DFT results

Hacac(ads) on Ir(100), Hacac: acetylacetone (enol) by optB88-vdW//rev-vdW-DF2 (remark: the same calculation in rev-vdW-DF2 missed its lab check) => adsorbate binding energy (negative = attractive) -2.19 eV, formation energy referenced to gas-phase CH4, H2O and H2 3.04 eV
ZnEt2 adsorbed on Ge(110), with one H on each top Ge atom, molecular adsorption, coverage 0.74 nm⁻² by rev-vdW-DF2//r²SCAN+rVV10 (remark: not checked against measurements) => electronic adsorption energy ΔE_ads, exothermic negative -0.41 eV
GaMe3 adsorbed on hydroxylated monoclinic ZrO2(-111), with 2.3 terminal OH, 2.3 bridging OH and 2.3 H2O per nm², coverage 0.75 per nm², intact by HSE06-D3//r²SCAN+rVV10 (remark: not checked against measurements; a bond of the surface opens) => electronic adsorption energy ΔE_ads, exothermic negative -1.15 eV
Al(CH3CH(CH2)CH3)2Cl adsorbed on Al/Cu-terminated η2-CuAl(001) (axes b < c < a) by RPBE//rev-vdW-DF2 (remark: the same calculation in rev-vdW-DF2 missed its lab check) => adsorbate binding energy (negative = attractive) -0.33 eV, formation energy relative to Al(s), CH4(g), HCl(g) and H2(g) 4.92 eV
acetylacetone (enol) adsorbed on GaAs(100)-(2×2), ending in As dimers with one H each, molecular adsorption, coverage 0.78 nm⁻² by RPBE-D3//r²SCAN+rVV10 (remark: not checked against measurements) => electronic adsorption energy ΔE_ads, exothermic negative -0.54 eV
SiH2I2 adsorbed on Si-terminated Mo3Si(110) precovered with 3.7 PF3 per nm², 1.35 nm² cell by RPBE//rev-vdW-DF2 (remark: the same calculation in rev-vdW-DF2 missed its lab check on clean surfaces; the layer rearranges into a higher form than its reference, and a lower one may exist) => adsorbate binding energy (negative = attractive) 1.04 eV
CH2CHCHCH2-precovered Mo(110) (1.8 CH2CHCHCH2 per nm²) with adsorbed (CH3)3CNH2, slab area 1.12 × 10⁻¹⁴ cm² per cell by rev-vdW-DF2 (remark: this method missed its lab check on clean surfaces; the layer has a lower arrangement that the search missed) => adsorbate binding energy (negative = attractive) -1.15 eV, adsorption energy penalty vs. the clean surface (positive = weaker binding) 0.19 eV
CoH(PF3)4/CoSi(100) adsorption system (Co/Si-terminated, precovered with 14.1 Si atoms nm⁻²), slab area 1.56 × 10⁻¹⁴ cm² per cell by rev-vdW-DF2 (remark: this method missed its lab check on clean surfaces) => adsorbate binding energy (negative = attractive) -0.65 eV, adsorption energy penalty vs. the clean surface (positive = weaker binding) 0.07 eV
Si3H8/NiSi(111) adsorption system (Ni/Si-terminated, 8.6 CO/nm² preadsorbed), slab area 1.16 × 10⁻¹⁴ cm² per cell by rev-vdW-DF2 (remark: this method missed its lab check on clean surfaces; the surface itself rearranges) => adsorbate binding energy (negative = attractive) -0.45 eV
hexafluoroacetylacetone (enol) adsorbed on fluorinated bixbyite Y2O3(111), with 3.1 bridging F per nm², molecular adsorption, coverage 0.52 nm⁻² by RPBE-D3//r²SCAN+rVV10 (remark: not checked against measurements; at best metastable, as a reacted form is lower in r2SCAN+rVV10) => electronic adsorption energy ΔE_ads, exothermic negative -1.54 eV
CH3N(CH3)CH2CH2NCH2 adsorbed on Co/Si-terminated CoSi2(110) by rev-vdW-DF2 (remark: this method missed its lab check) => adsorbate binding energy (negative = attractive) -2.61 eV, formation energy referenced to gas-phase CH4, NH3 and H2 3.58 eV
AlI3 adsorbed on the Al-terminated Al3Ta(110) surface precovered with 17.2 Al atoms/nm², slab area 1.4 × 10⁻¹⁴ cm² per cell by RPBE//rev-vdW-DF2 (remark: the same calculation in rev-vdW-DF2 missed its lab check on clean surfaces) => adsorbate binding energy (negative = attractive) -0.50 eV, adsorption energy penalty vs. the clean surface (positive = weaker binding) 1.08 eV
otherwise bare GaP(110) slab with adsorbed InMe3, molecular adsorption, coverage 0.80 nm⁻² by rev-vdW-DF2//r²SCAN+rVV10 (remark: the same calculation in r2SCAN+rVV10 missed its lab check; partly dissociated, with a bond stretched by over 18%; at best metastable, as a reacted form is lower in r2SCAN+rVV10) => electronic adsorption energy ΔE_ads, exothermic negative -1.37 eV
CH3CH2I adsorbate on Ru(0001) predosed with 1.3 dmpd per square nanometre, 1.59 nm² cell, dmpd: 2,4-dimethylpentadienyl by rev-vdW-DF2 (remark: this method missed its lab check on clean surfaces) => adsorbate binding energy (negative = attractive) -1.29 eV
AlI adsorbed on Al/Rh-terminated RhAl(110) precovered with 13.8 F per nm², 1.01 nm² cell by r²SCAN+rVV10//rev-vdW-DF2 (remark: the same calculation in rev-vdW-DF2 missed its lab check on clean surfaces; the surface itself rearranges; the layer rearranges into a lower form than its reference; an adsorbed state may be short-lived; may include a further rebuilding of the surface; the layer is metastable) => adsorbate binding energy (negative = attractive) -4.99 eV, adsorption energy penalty vs. the clean surface (positive = weaker binding) -1.37 eV
SiH3(NEt2) adsorbed on Si(111), with one H on each top Si atom, molecular adsorption, coverage 0.87 nm⁻² by r²SCAN+rVV10 (remark: not checked against measurements) => electronic adsorption energy ΔE_ads, exothermic negative -0.36 eV